First-principles data

With r2SCAN+rVV10, we obtain for polar orthorhombic (Pca21) Hf₀.₅Zr₀.₅O₂ with Ce on 6.25% of the cation sites ((001) film, +2% biaxial strain, Hf₁₅Zr₁₅Ce₂O₆₄ SQS cell, single domain, axis 1 = long axis, axis 3 ∥ P (fluorite reference)) (remark: not checked against measurements) a d33,f along the film normal of -6.52 pm/V.
Calculations on O-doped wurtzite AlN with O on 6.25% of anion sites and charge-compensating vacancies on 2.08% of cation sites ((0001) film at -1% biaxial strain, Al47N45O3 cell, single domain) with PBEsol (remark: the same calculation in r2SCAN+rVV10 missed its lab check) yield a d33,f along the film normal of 3.77 pm/V.
Calculations on wurtzite-structure GaN containing 8.33 at.% calcium and 8.33 at.% hafnium relative to total cations ((0001)-oriented film at +2% biaxial strain, single Ga₄₀Ca₄Hf₄N₄₈ special quasirandom structure, monodomain) with LDA (remark: the same calculation in r2SCAN+rVV10 missed its lab check) yield a d33,f along the film normal of 5.94 pm/V.
Calculations on polar Pca2₁ ZrO₂ containing Y on 12.5% of cation sites together with compensating O-site vacancies on 3.12% of O sites ((111) film, 0% biaxial strain, Zr₂₈Y₄O₆₂ SQS cell, single domain, axis 1 = long axis, axis 3 ∥ P (fluorite reference)) with r2SCAN+rVV10 (remark: not checked against measurements; a more distorted form of the stress-free polar phase is lower) yield a d33,f along the film normal of -0.49 pm/V.
With PBEsol, we obtain for wurtzite AlN with Lu on 16.7% of the cation sites ((0001) film at -2% biaxial strain, one quasi-random Al40Lu8N48 cell, single domain) (remark: the same calculation in r2SCAN+rVV10 missed its lab check) a d33,f along the film normal of 4.48 pm/V.
With LDA, we obtain for wurtzite GaN with Gd on 33.3% of the cation sites ((0001) film at 0% biaxial strain, one quasi-random Ga32Gd16N48 cell, single domain) (remark: the same calculation in r2SCAN+rVV10 missed its lab check) a d33,f along the film normal of 7.56 pm/V.
With r2SCAN, we obtain for polar Pca2₁ HfO₂ containing Y on 6.25% of cation sites together with compensating O-site vacancies on 1.56% of O sites ((001) film, +1% biaxial strain, Hf₃₀Y₂O₆₃ SQS cell, single domain, axis 1 = long axis, axis 3 ∥ P (fluorite reference)) (remark: not checked against measurements) a d33,f along the film normal of -4.11 pm/V.
With LDA, we obtain for polar orthorhombic (Pca21) Hf0.5Zr0.5O2 with Ce on 12.5% of the cation sites ((001) film at +2% biaxial strain, one quasi-random Hf14Zr14Ce4O64 cell, single domain, axis 1 the long one and 3 along the polarization as counted from fluorite) (remark: not checked against measurements) a d33,f along the film normal of -6.92 pm/V.
With LDA, we obtain for polar Pca2₁ HfO₂ containing Ca on 3.12% of cation sites together with compensating O-site vacancies on 1.56% of O sites ((001) film, +3% biaxial strain, Hf₃₁CaO₆₃ SQS cell, single domain, axis 1 = long axis, axis 3 ∥ P (fluorite reference)) (remark: not checked against measurements) a d33,f along the film normal of -6.92 pm/V.
With PBEsol, we obtain for w-GaN:Sc with Sc at 41.7% of cation sites ((0001)-oriented film at -1% biaxial strain, single Ga₂₈Sc₂₀N₄₈ special quasirandom structure, monodomain) (remark: the same calculation in r2SCAN+rVV10 missed its lab check) a d33,f along the film normal of 7.14 pm/V.
Calculations on polar Pca2₁ ZrO₂ containing Sb on 18.8% of cation sites together with compensating O-site vacancies on 4.69% of O sites (cell and ions relaxed to zero stress, single Zr₂₆Sb₆O₆₁ SQS cell, single-domain state, 1 along the long axis, 3 along P measured from the fluorite phase) with PBEsol (remark: not checked against measurements) yield a substrate-clamped piezoelectric response d33,f along c of -3.48 pm/V.
With LDA, we obtain for polar orthorhombic (Pca21) HfO2 with Al on 6.25% of the cation sites and Nb on 6.25% of the cation sites ((001) film at 0% biaxial strain, one quasi-random Hf28Al2Nb2O64 cell, single domain, axis 1 the long one and 3 along the polarization as counted from fluorite) (remark: not checked against measurements) a d33,f along the film normal of -3.85 pm/V.
With LDA, we obtain for wurtzite AlN with B on 16.7% of the cation sites ((0001) film at -2% biaxial strain, one quasi-random Al40B8N48 cell, single domain) (remark: the same calculation in r2SCAN+rVV10 missed its lab check; linear only in small strains; functionals disagree widely) a d33,f along the film normal of 1.83 pm/V.
Calculations on wurtzite AlN with Si on 6.25% of the cation sites and compensating vacancies on 2.08% of the cation sites ((0001) film at +3% biaxial strain, one quasi-random Al44Si3N48 cell, single domain) with LDA (remark: the same calculation in r2SCAN+rVV10 missed its lab check) yield a d33,f along the film normal of 8.86 pm/V.
With r2SCAN, we obtain for wurtzite-structure AlN containing 16.7 at.% magnesium and 8.33 at.% tantalum relative to total cations ((0001)-oriented film at +1% biaxial strain, single Al₃₆Mg₈Ta₄N₄₈ special quasirandom structure, monodomain) (remark: the same calculation in r2SCAN+rVV10 missed its lab check) a d33,f along the film normal of 7.80 pm/V.
Calculations on wurtzite-structure AlN containing 33.3 at.% calcium and 16.7 at.% tantalum relative to total cations (stress-free, Al₂₄Ca₁₆Ta₈N₄₈ SQS supercell, one configuration, monodomain) with HSE06 (remark: the same calculation in r2SCAN+rVV10 missed its lab check; functionals disagree widely) yield a substrate-clamped piezoelectric response d33,f along c of 15.10 pm/V.